DFT results

When Y4Sc3InN8 in P2/m is calculated with AM05, the computed largest E$_{g}$ near the Fermi energy is 0.350 eV and the computed E$_{LUMO}$ − E$_{HOMO}$ is 0.350 eV.